PBEsol predicts that the Ni-Au-Sn compound NiAuSn8 [#21] (-0.75% [010] uniaxial strain) has a longest Ni–X distance (X = first-shell neighbor) of 2.698 Å and an avg. transverse strain εT of 0.183 %.
PBE gives MnP-type NiSi (-1% isotropic strain within the (100) plane) a longest Ni–X distance (X = first-shell neighbor) of 2.708 Å and a strain component in the direction normal to (100) of 0.818 %.
PBE predicts that orthorhombic NiGe [#62] has a longest Ni–X distance (X = first-shell neighbor) of 2.824 Å.
PBEsol predicts that the La-Ni-Al compound LaNiAl2 [#65] has a longest Ni–X distance (X = first-shell neighbor) of 2.512 Å.
r2SCAN predicts that CoNi2Si6 (cobalt nickel silicide) [#71] has a longest Ni–X distance (X = first-shell neighbor) of 2.327 Å.
PBE predicts that PdNi3Si4 (palladium nickel silicide) [#6] (-0.5% [100] uniaxial strain) has a longest Ni–X distance (X = first-shell neighbor) of 2.788 Å and an avg. transverse strain εT of 0.162 %.
PBE gives the Y-Zr-Ni-Al compound YZr2Ni3Al3 [#44] a longest Ni–X distance (X = first-shell neighbor) of 2.779 Å.
PBE gives Pt3NiSi4 [Pmc21] a longest Ni–X distance (X = first-shell neighbor) of 2.882 Å.
PBEsol gives low-temperature Sn2Ni3 (+2% isotropic strain within the (001) plane) a longest Ni–X distance (X = first-shell neighbor) of 2.856 Å and a strain component in the direction normal to (001) of -1.698 %.
PBE predicts that PtNiGe2 (platinum nickel germanide) [#26] has a longest Ni–X distance (X = first-shell neighbor) of 2.541 Å.
r2SCAN predicts that MoPt2-type Ni2V (-2% [100] uniaxial strain) has a longest Ni–X distance (X = first-shell neighbor) of 2.534 Å and an avg. transverse strain εT of 0.634 %.
PBE gives the Pt-Ni compound Pt5Ni3 [#35] (+1% isotropic strain within the (100) plane) a longest Ni–X distance (X = first-shell neighbor) of 2.879 Å and a strain component in the direction normal to (100) of -0.808 %.
PBE gives the V-Pt-Ni compound VPtNi [#44] (-3.6% isotropic strain within the (010) plane) a longest Ni–X distance (X = first-shell neighbor) of 2.646 Å and a strain component in the direction normal to (010) of 4.703 %.